[GGA-PBE] monoclinic AlO₈Sr₄Ta (C2/m, no. 12): formation energy = -3.0 eV per atom
[r²SCAN] Cu3Ru (Pm-3m) (remark: doubtful: it includes the strain energy of another functional's geometry): formation energy = 0.3 eV per atom
[PET-OMat-S+D3(BJ) (machine-learned potential)] monoclinic ordered Al₀.₂₅In₀.₅Ga₀.₂₅As₀.₇₅P₀.₂₅ (Cm, no. 8): formation energy = -0.3 eV per atom
[MACE-MPA-0 (machine-learned potential)] orthorhombic Ba₂O₄Pb (Pbam, no. 55): formation energy = -2.1 eV per atom
[LDA] cubic Bi₃Se₄Y (Pm3̄m, no. 221) (remark: doubtful: it includes the strain energy of another functional's geometry): formation energy = -0.5 eV per atom
[GGA-PBE] MgZn2SiO5 (P4/nmm): formation energy = -2.1 eV per atom
[TPSS] monoclinic ordered Ga₀.₃₇₅Al₀.₆₂₅Sb₀.₃₇₅As₀.₆₂₅ (Cm, no. 8) (remark: doubtful: it includes the strain energy of another functional's geometry): formation energy = -0.3 eV per atom
[PET-MAD-S 1.6 (machine-learned potential)] orthorhombic ordered In₀.₅Al₀.₅BP₂ (Amm2, no. 38): formation energy = -0.2 eV per atom
[GGA-PBE] Si8GeC5Sn2 (Cm): formation energy = 0.4 eV per atom
[PBE+D3(BJ)] Rb2CdCl4 (I4/mmm) (remark: doubtful: it includes the strain energy of another functional's geometry): formation energy = -1.7 eV per atom
[MACE-MPA-0 (machine-learned potential)] monoclinic ordered W₀.₅Mo₀.₅S₀.₅Se₁.₅ (Cm, no. 8) (remark: doubtful: it includes the strain energy of another functional's geometry): formation energy = -0.7 eV per atom
[PBE+D3(BJ)] Al4B4P5N3 (Imm2): formation energy = -0.3 eV per atom
[PET-OMat-S (machine-learned potential)] TiS2 (P-3m1), sheet, 1 layer (remark: doubtful: it includes the strain energy of another functional's geometry): formation energy = -1.3 eV per atom
[GGA-PBE] Zn5S2Se2Te (Imm2) (remark: doubtful: it includes the strain energy of another functional's geometry): formation energy = -0.6 eV per atom
[BLYP] AuAlTe2 (P3m1) (remark: doubtful: it includes the strain energy of another functional's geometry): formation energy = -0.3 eV per atom
[revPBE+D3(BJ)] Cd5HgS3TeSe2 (Pm): formation energy = -0.5 eV per atom
[r²SCAN] orthorhombic IrO₄Ti (Cmmm, no. 65): formation energy = -2.1 eV per atom
[GGA-PBE] NaBiTe2 (R-3m): formation energy = -0.5 eV per atom
[PET-MAD-S 1.6 (machine-learned potential)] tetragonal LaC2 (I4/mmm): formation energy = -0.4 eV per atom; vs measured: formation enthalpy = -17 kcal/mol (298 K)
[r²SCAN+rVV10] α-SeSn (Pnma, no. 62), two-dimensional structure, 1 layer (remark: doubtful: it includes the strain energy of another functional's geometry): formation energy = -0.3 eV per atom
[SevenNet-0+D3(BJ) (machine-learned potential)] rhombohedral BiSbTe₃ (R3m, no. 160): formation energy = -0.2 eV per atom
[PBE+D3(BJ)] trigonal BaO₉Sn₃Sr₂ (P3̄m1, no. 164): formation energy = -2.3 eV per atom
[GGA-PBE] monoclinic Ga₂InN₆Sc₃ (Cm, no. 8) (remark: doubtful: it includes the strain energy of another functional's geometry): formation energy = -0.8 eV per atom
[GGA-PBEsol] Al4PAs3 (Amm2): formation energy = -0.5 eV per atom
[GGA-PBEsol] orthorhombic BaI₂: formation energy = -2.0 eV per atom; vs measured: formation enthalpy = -602 kJ/mol (298 K)
[PET-MAD-S 1.6 (machine-learned potential)] monoclinic GaInS₃ (C2/m, no. 12): formation energy = -0.8 eV per atom
[PET-OMat-S+D3(BJ) (machine-learned potential)] MnBi2Se2Te2 (R-3m), sheet, 1 layer: formation energy = -0.2 eV per atom
[MACE-MPA-0 (machine-learned potential)] triclinic ordered Si₁.₅Ge₀.₅N₂O (P1, no. 1): formation energy = -1.5 eV per atom
[GGA-PBEsol] orthorhombic N₃NbTiZr (Imm2, no. 44) (remark: doubtful: it includes the strain energy of another functional's geometry): formation energy = -1.6 eV per atom
[GGA-PBE] tetragonal ordered Ba₀.₅Sr₀.₅TiO₃ (I4mm, no. 107): formation energy = -3.1 eV per atom
[PET-OMat-S (machine-learned potential)] hexagonal CMoSTi (P6̄m2, no. 187): formation energy = -0.8 eV per atom
[MACE-MPA-0 (machine-learned potential)] orthorhombic BaO₆PbSn₂ (Pmm2, no. 25): formation energy = -1.9 eV per atom